Computed values

## otherwise H-covered Si(110), reaction Si2H6(g) → Si2H5* + H* (dissociative adsorption) at two bonded surface atoms (bare Si and bare Si), 1.25 nm² cell
r2SCAN+rVV10 results
remark: this method missed its lab check on barriers
activation barrier (from the adsorbed state): 0.30 eV
transition-state energy (relative to the separated reactants): -0.21 eV
reverse barrier: 2.23 eV
overall barrier (largest rise from any state to a later one): 0.30 eV

## hydroxylated α-cristobalite SiO₂(101) surface with a single-silanol density of 4.9 OH/nm², etch step (*O)SiF3 + HF(g) → *OH + SiF4(g) (HF breaking the last Si-O back bond; once the site has reacted with 2 HF), periodic surface cell, 1.63 nm² in area
RPBE//r2SCAN+rVV10 results
remark: r2SCAN+rVV10 missed its lab check on barriers
activation barrier (from the adsorbed state): 1.48 eV
transition-state energy (relative to the separated reactants): 1.11 eV
reverse barrier (from the adsorbed products): 1.34 eV